First-principles data

With GGA-PBE, we obtain for monoclinic MoW₂GeSi₅ (Cm) a formation energy per atom of -0.28 eV per atom.